Calculated properties

NiCu2GeAs3 (space group P-1, #2), no spin; r²SCAN+rVV10; density 7.15 g/cm³; cohesive energy 3.83 eV/atom; states at Fermi level 0.376 per eV per atom